r2SCAN+SOC gives TiHTeI (R3m) a spin splitting ΔE$_{VB}$ of 180 meV and a conduction-band spin splitting of 40 meV. r2SCAN+SOC predicts that C$_{7}$H$_{3}$NO$_{4}$Pb (P2$_{1}$/c, monoclinic) has a spin splitting ΔE$_{VB}$ of 0.00 meV, a valence-band spin-splitting strength α$_{v}$ of 0.00 eV Å, a conduction-band spin splitting of 0.00 meV and a spin-splitting strength α in the conduction band of 0.00 eV Å. r2SCAN+SOC gives Bi$_{3}$CeRb$_{3}$S$_{8}$ (R$\bar{3}$m, rhombohedral) a spin splitting ΔE$_{VB}$ of 0.00 meV, a valence-band spin-splitting strength α$_{v}$ of 0.00 eV Å, a conduction-band spin splitting of 0.00 meV and a spin-splitting strength α in the conduction band of 0.00 eV Å. r2SCAN+SOC gives BiCaSe$_{4}$Y (P2/m, monoclinic) a spin splitting ΔE$_{VB}$ of 0.00 meV, a valence-band spin-splitting strength α$_{v}$ of 0.00 eV Å, a conduction-band spin splitting of 0.00 meV and a spin-splitting strength α in the conduction band of 0.00 eV Å. r2SCAN+SOC gives C5H8NO4Tl (P21) a spin splitting ΔE$_{VB}$ of 6 meV, a valence-band spin-splitting strength α$_{v}$ of 0.12 eV Å, a conduction-band spin splitting of 0.00 meV and a spin-splitting strength α in the conduction band of 0.08 eV Å. r2SCAN+SOC gives C16H9NO6 (Pc) a spin splitting ΔE$_{VB}$ of 0.00 meV and a conduction-band spin splitting of 0.00 meV. r2SCAN+SOC predicts that CaCdF$_{6}$Sn (P312, trigonal) has a spin splitting ΔE$_{VB}$ of 2 meV, a conduction-band spin splitting of 0.00 meV and a spin-splitting strength α in the conduction band of 0.07 eV Å. r2SCAN+SOC gives HfNi$_{2}$Sn$_{2}$Zr (Pm, monoclinic) a spin splitting ΔE$_{VB}$ of 0.00 meV, a conduction-band spin splitting of 0.00 meV and a spin-splitting strength α in the conduction band of 0.06 eV Å. r2SCAN+SOC gives potassium tetrabromoindate (Pnna, orthorhombic) a spin splitting ΔE$_{VB}$ of 0.00 meV, a valence-band spin-splitting strength α$_{v}$ of 0.00 eV Å, a conduction-band spin splitting of 0.00 meV and a spin-splitting strength α in the conduction band of 0.00 eV Å. r2SCAN+SOC predicts that AsCuK$_{2}$ (Cmcm, orthorhombic) has a spin splitting ΔE$_{VB}$ of 0.00 meV, a valence-band spin-splitting strength α$_{v}$ of 0.00 eV Å, a conduction-band spin splitting of 0.00 meV and a spin-splitting strength α in the conduction band of 0.00 eV Å. r2SCAN+SOC gives C$_{4}$H$_{10}$Cl$_{2}$N$_{10}$Zn (C2/c, monoclinic) a spin splitting ΔE$_{VB}$ of 0.00 meV, a valence-band spin-splitting strength α$_{v}$ of 0.00 eV Å, a conduction-band spin splitting of 0.00 meV and a spin-splitting strength α in the conduction band of 0.00 eV Å. r2SCAN+SOC gives K2Cr2HAsO10 (P3221) a spin splitting ΔE$_{VB}$ of 0.00 meV and a conduction-band spin splitting of 0.00 meV. r2SCAN+SOC predicts that C6H20N2O8P2 (P21/c) has a spin splitting ΔE$_{VB}$ of 0.00 meV, a valence-band spin-splitting strength α$_{v}$ of 0.00 eV Å, a conduction-band spin splitting of 0.00 meV and a spin-splitting strength α in the conduction band of 0.00 eV Å. r2SCAN+SOC predicts that K4Au6S5 (P-62c) has a spin splitting ΔE$_{VB}$ of 0.00 meV and a conduction-band spin splitting of 0.00 meV. r2SCAN+SOC gives Ge$_{3}$Os$_{2}$ (Pbcn, orthorhombic) a spin splitting ΔE$_{VB}$ of 0.00 meV, a valence-band spin-splitting strength α$_{v}$ of 0.00 eV Å, a conduction-band spin splitting of 0.00 meV and a spin-splitting strength α in the conduction band of 0.00 eV Å. r2SCAN+SOC gives C$_{6}$H$_{4}$BO$_{2}$Cl (C2/c, monoclinic) a spin splitting ΔE$_{VB}$ of 0.00 meV, a valence-band spin-splitting strength α$_{v}$ of 0.00 eV Å, a conduction-band spin splitting of 0.00 meV and a spin-splitting strength α in the conduction band of 0.00 eV Å. r2SCAN+SOC predicts that ClO$_{5}$PRb$_{6}$ (F$\bar{4}$3m, cubic) has a spin splitting ΔE$_{VB}$ of 1 meV and a conduction-band spin splitting of 0.00 meV. r2SCAN+SOC predicts that K2Po (Fm-3m) has a spin splitting ΔE$_{VB}$ of 0.00 meV, a valence-band spin-splitting strength α$_{v}$ of 0.00 eV Å, a conduction-band spin splitting of 0.00 meV and a spin-splitting strength α in the conduction band of 0.00 eV Å. r2SCAN+SOC predicts that Cs2In2Bi2O (C2/m) has a spin splitting ΔE$_{VB}$ of 0.00 meV, a valence-band spin-splitting strength α$_{v}$ of 0.00 eV Å, a conduction-band spin splitting of 0.00 meV and a spin-splitting strength α in the conduction band of 0.00 eV Å. r2SCAN+SOC predicts that La$_{2}$O$_{5}$Tc (I4/m, tetragonal) has a spin splitting ΔE$_{VB}$ of 0.00 meV, a valence-band spin-splitting strength α$_{v}$ of 0.00 eV Å, a conduction-band spin splitting of 0.00 meV and a spin-splitting strength α in the conduction band of 0.00 eV Å. r2SCAN+SOC predicts that Ag$_{2}$CeRb$_{2}$Se$_{4}$ (C2/m, monoclinic) has a spin splitting ΔE$_{VB}$ of 0.00 meV, a valence-band spin-splitting strength α$_{v}$ of 0.00 eV Å, a conduction-band spin splitting of 0.00 meV and a spin-splitting strength α in the conduction band of 0.00 eV Å. r2SCAN+SOC predicts that CeNbO$_{5}$Tl (C2/c, monoclinic) has a spin splitting ΔE$_{VB}$ of 0.00 meV, a valence-band spin-splitting strength α$_{v}$ of 0.00 eV Å, a conduction-band spin splitting of 0.00 meV and a spin-splitting strength α in the conduction band of 0.00 eV Å. r2SCAN+SOC gives AsSr (Pbca, orthorhombic) a spin splitting ΔE$_{VB}$ of 0.00 meV, a valence-band spin-splitting strength α$_{v}$ of 0.00 eV Å, a conduction-band spin splitting of 0.00 meV and a spin-splitting strength α in the conduction band of 0.00 eV Å. r2SCAN+SOC gives CoCuS$_{2}$ (P2$_{1}$/m, monoclinic) a spin splitting ΔE$_{VB}$ of 0.00 meV, a valence-band spin-splitting strength α$_{v}$ of 0.00 eV Å, a conduction-band spin splitting of 0.00 meV and a spin-splitting strength α in the conduction band of 0.00 eV Å.